First-principles data

| crystal | symmetry | method | result |
|---|---|---|---|
| Sc4PtGa3 | Pmm2 | r2SCAN | spectral width of the indefinite-permittivity range 0.00 eV; average interband contribution to Im(ε) in the 800–2500 nm range 38 |
| NdCrOSe2 | C2/m | r2SCAN | zz component of the O electric-field-gradient tensor in its principal axis system 3.41 ×10²¹ V/m²; electric field gradient asymmetry η at the oxygen nucleus 0.08; unsigned quadrupole coupling constant (QCC) of O 2.11 MHz; frequency of the uppermost O NQR line 0.632 MHz |